Computed values

Within TM, RbScS2 [P63/mmc] (on the lattice of CsScS2) is found to have a calculated band gap of 1.82 eV.
Within HSE06, SrSWO₆ [P3] is found to have a calculated band gap of 4.58 eV.
fluorite cadmium(II) fluoride (-1.5% strain applied along the [111] axis) was studied in evGW@r2SCAN, where its calculated band gap equals 6.93 eV. Experiment gives unstrained CdF2 (cubic fluorite, Fm-3m) a band gap of 8.0 eV.
CrB-type yttrium monosilicide (-1.5% strain applied along the [010] axis) was studied in HSE06, where its calculated band gap equals 0.00 eV. In the lab, unstrained YSi (Cmcm) shows a band gap of 0 eV (metallic, no gap).
HfZr₂Ag [P4/mmm] was studied in r2SCAN+D3(BJ), where its calculated band gap equals 0.00 eV.
B₃N₂As [P3m1] was studied in HSE06, where its calculated band gap equals 0.00 eV.
InAlB₂P₄ [Pmm2] (pressurized to 2.5 GPa) was studied in r2SCAN, where its calculated band gap equals 0.61 eV.
Within vdW-DF3-opt1, LiAg₂NbSe₄ [P-42m] is found to have a calculated band gap of 1.10 eV.
SrCaAgP [F-43m] was studied in B3PW91, where its calculated band gap equals 0.62 eV.
CaPdSiN [P4/nmm] was studied in LDA, where its calculated band gap equals 0.00 eV.
In₂B₅N₆P [R3m] (lattice fixed to that of Ga₂B₅N₆P) was studied in r2SCAN+SOC, where its calculated band gap equals 0.00 eV.
Ba₃LaY₃O₉ [R3] was studied in HSE06, where its calculated band gap equals 4.89 eV.
Mn₂FeSi [F-43m] (lattice fixed to that of Mn₂FeGe) was studied in HSE03, where its calculated band gap equals 0.00 eV.
ZrVAg [P4/nmm] was studied in HSE06, where its calculated band gap equals 0.00 eV.
Ti₂RhPtGa₂ [P-6m2] was studied in HSE06, where its calculated band gap equals 0.00 eV.
Within PBEsol, lutetium trifluoride [P-3m1] is found to have a calculated band gap of 6.63 eV.
molybdenum triselenide [Im-3] was studied in HSE06, where its calculated band gap equals 0.00 eV.
Hf2ZrGeO8 [C222] was studied in GW (G₀W₀@PBEsol), where its calculated band gap equals 5.73 eV.
HfTiSe₂Te₂ [Pm] (ε_biax = +1.5% in the (100) plane) was studied in HISS (remark: doubtful), where its calculated band gap equals 0.29 eV.
Mo₃As [Pm-3n] was studied in HISS, where its calculated band gap equals 0.00 eV.
Within SOGGA, Hf2AlSi2 [C2/m] is found to have a calculated band gap of 0.00 eV.
InGa₂P₃ [I-4m2] (ε_biax = +3% in the (001) plane) was studied in HSE06, where its calculated band gap equals 1.72 eV.
2H-aluminium phosphide was studied in PBEsol, where its calculated band gap equals 1.82 eV. As measured, AlP (F-43m) has a band gap of 2.45 eV (300 K, indirect).
Within GW (G₀W₀@HSE06), In₄Ga₂P₃As₃ [P3m1] (pressurized to 2 GPa) is found to have a calculated band gap of 1.14 eV.